Simulation summary

gaseous BFCl2 (name: dichlorofluoroborane) was studied in B2GP-PLYP-D3(BJ)//ωB97X-D3(BJ), where its IE_v equals 12.08 eV and its IP_ad equals 11.71 eV.
gaseous NbO2Cl (name: chlorodioxoniobium) was studied in ωB97M-V//ωB97X-D3(BJ) (remark: not checked against measurements), where its IE_v equals 11.16 eV, its IP_ad equals 10.73 eV, its EA (vertical) equals 2.25 eV, its adiabatic electron affinity EA_ad equals 2.44 eV and its vertical electron detachment energy of the anion equals 2.61 eV.
gaseous AlCl3(NCMe) (name: (acetonitrile)trichloroaluminium) was studied in CCSD(T)//ωB97X-D3(BJ) (remark: not checked against measurements), where its IE_v equals 10.80 eV, its IP_ad equals 10.05 eV, its EA (vertical) equals 0.31 eV, its adiabatic electron affinity EA_ad equals 1.20 eV and its vertical electron detachment energy of the anion equals 2.72 eV.
gaseous TiCl4 (name: titanium tetrachloride) was studied in PBE0-D3(BJ)//ωB97X-D3(BJ), where its IE_v equals 11.47 eV.
gaseous TaHCl (name: chlorohydridotantalum) was studied in r2SCAN-D4//ωB97X-D3(BJ) (remark: not checked against measurements; a ground state's spin is unsure), where its IE_v equals 7.77 eV, its IP_ad equals 7.45 eV, its EA (vertical) equals 1.05 eV, its adiabatic electron affinity EA_ad equals 1.09 eV and its vertical electron detachment energy of the anion equals 1.34 eV.
gaseous CoO2 (name: cobalt dioxide) was studied in PBE0-D3(BJ)//ωB97X-D3(BJ) (remark: not checked against measurements; a ground state's spin is unsure), where its IE_v equals 10.59 eV, its EA (vertical) equals 2.98 eV and its adiabatic electron affinity EA_ad equals 3.13 eV.
Within CCSD(T)//ωB97X-D3(BJ), gaseous Mo(NH2)2 (name: diamidomolybdenum) (remark: not checked against measurements) is found to have an IE_v of 7.27 eV, an IP_ad of 6.90 eV, an EA (vertical) of 0.48 eV, an adiabatic electron affinity EA_ad of 0.58 eV and a vertical electron detachment energy of the anion of 0.54 eV.
Within PBE0-D3(BJ)//ωB97X-D3(BJ), gaseous WO2H (name: hydridodioxotungsten) (remark: not checked against measurements) is found to have an IE_v of 9.56 eV, an IP_ad of 9.02 eV and an EA (vertical) of 1.81 eV.
Within PBE0-D3(BJ)//ωB97X-D3(BJ), gaseous CoI2 (name: cobalt diiodide) (remark: not checked against measurements) is found to have an IE_v of 9.26 eV and an adiabatic electron affinity EA_ad of 2.74 eV.
gaseous CHClI2 (name: chlorodiiodomethane) was studied in B2GP-PLYP-D3(BJ)//ωB97X-D3(BJ), where its IE_v equals 9.24 eV.
gaseous Ni(CO)3(CNMe) (name: tricarbonyl(methyl isocyanide)nickel) was studied in r2SCAN-D4//ωB97X-D3(BJ) (remark: not checked against measurements; the double hybrid and the other functionals disagree), where its IE_v equals 8.09 eV and its IP_ad equals 7.91 eV.
Within B2GP-PLYP-D3(BJ)//ωB97X-D3(BJ), gaseous NbBr3 (name: niobium tribromide) (remark: not checked against measurements) is found to have an IE_v of 7.73 eV, an IP_ad of 7.59 eV, an EA (vertical) of 1.94 eV, an adiabatic electron affinity EA_ad of 2.20 eV and a vertical electron detachment energy of the anion of 2.45 eV.